With RPA@r²SCAN, we obtain for O1-nickel(IV) oxide a formation energy from the elements of -0.72 eV per atom.
Calculations on InZrTi [P6₃/mmc, #194] with WC yield a near-Fermi-level density of states (DOS, window half-width ≈ 0.2 eV) of 1.174 states/eV per atom.
With TASK, we obtain for Hf2ScN [P63/mmc] (-1.2% uniaxial strain along [11-20]) a near-Fermi-level density of states (DOS, window half-width ≈ 0.2 eV) of 0.623 states/eV per atom.
Calculations on Hf3TiRh2 [P4mm] with DFT-r2SCAN yield a near-Fermi-level density of states (DOS, window half-width ≈ 0.2 eV) of 0.657 states/eV per atom.
Calculations on TiAl₂MgO₆ [R3, #146] (uniaxial strain ε = -1.2% along [0001]) with rigid-ion Morse (force field) (remark: without LO-TO splitting) yield a highest Γ-point phonon frequency of 862 cm-1.
With HISS+SOC, we obtain for kesterite copper zinc tin selenide (at 1.5 gigapascals) a calculated bandgap of 1.14 eV. Experiment gives Cu2ZnSnSe4 (kesterite, I-4) at ambient pressure a band gap of 1.0 eV (approximate value).
Calculations on InAlN₂ [P4̄m2, #115] (uniaxial strain ε = +1% along [100]) with DFT-r2SCAN yield a static εr of 10.2.
With MS1, we obtain for AlGa₂MgCa [I4̄m2, #119] a near-Fermi-level density of states (DOS, window half-width ≈ 0.2 eV) of 0.235 states/eV per atom.
Calculations on TiZrHfBa₃O₉ [P3m1, #156] ((0001) plane strained biaxially by +1%) with DFT (LDA) yield a calculated bandgap of 2.43 eV.
With PET-OMAD-S+D3(BJ) (machine-learned potential), we obtain for Al₄GaN₅ [R3m, #160] a second-order elastic constant C44 of 96.65 GPa, a Poisson's ratio (Voigt–Reuss–Hill average) of 0.263, an empirically predicted hardness HV of 16.91 GPa, a polycrystalline P-wave velocity of 9.427 km/s, a transverse elastic wave velocity in the polycrystal of 5.343 km/s and a θD from elastic constants of 808.1 K.
With PET-OMAD-S (machine-learned potential), we obtain for Cd2Zn2Se3Te [Pm] (+4.5% shear strain between [001] and [010]) (remark: without LO-TO splitting) a highest Γ-point phonon frequency of 208 cm-1.
With rev-vdW-DF2, we obtain for SrBa₄Te₅ [R3̄m, #166] (uniaxial strain ε = +3.6% along [0001]) an E_strained − E_unstrained of 6.158 meV atom⁻¹ and a uniaxial tensile stress (negative in compression) of 1.345 GPa.
Calculations on InHf₂N [R3m, #160] with PET-OMAD-S (machine-learned potential) (remark: without LO-TO splitting) yield a highest Γ-point phonon frequency of 502 cm-1.
Calculations on HgMgS₂ [R3̄m, #166] with DFT-HSE06 yield a calculated bandgap of 2.63 eV.
Calculations on In4N3P [Pm] with DFT-r2SCAN yield a cell parameter a of 6.012 Å, a lattice parameter b of 3.680 Å, a unit-cell parameter c of 6.435 Å, a crystallographic density Dx of 6.209 g/cm^3, an average nearest-neighbor distance of 2.209 Å and an angle between the a and c axes of the conventional cell of 90.49 °.
With optB88-vdW, we obtain for GaIrCaSi [R3m, #160] a volume of 20.0 Å³ per atom.
Calculations on KRbO₂ [C2/c, #15] (uniaxial strain ε = +0.75% along [001]) with PET-MAD-S 1.6+D3(BJ) (machine-learned potential) (remark: without LO-TO splitting) yield a highest Γ-point phonon frequency of 877 cm-1.
With MS-PBEl, we obtain for Al₂Zn₂Y [I4/mmm, #139] a near-Fermi-level density of states (DOS, window half-width ≈ 0.2 eV) of 0.261 states/eV per atom.
Calculations on NbScS₄ [C2/m, #12] with MACE-MPA-0 (machine-learned potential) (remark: without LO-TO splitting) yield a highest Γ-point phonon frequency of 436 cm-1.
Calculations on Li₄Cl₃Br [Pm3̄m, #221] with HSE06+BSE yield a binding energy of the lowest Q = 0 exciton of 0.732 eV, a lowest bright exciton energy of 6.593 eV and a 589 nm refractive index with excitonic contributions included of 1.921.
Calculations on Hg₃Cd₂Te₅ [R3m, #160] with Stillinger-Weber (force field) yield a volume of 33.8 Å³ per atom.
Calculations on GeSi₃ [R3̄, #148] ((0001) plane strained biaxially by +0.5%) with DFT-r2SCAN yield a cell parameter a of 9.556 Å, a unit-cell parameter c of 5.797 Å, a crystallographic density Dx of 3.410 g/cm^3, an average nearest-neighbor distance of 2.348 Å, a d_min(Si–first shell) of 2.320 Å and a longest Si–X distance (X = first-shell neighbor) of 2.456 Å.
With LDA (VWN), we obtain for Heusler SnNi₂V a total magnetic moment per atom of 0.13 μB/atom.
With HISS+SOC, we obtain for NaCu2VSe4 [P-42m] (on the lattice of AgCu2VSe4) a minimum optical phonon frequency ω_min at the Γ point (imaginary modes negative) of 22.38 cm-1.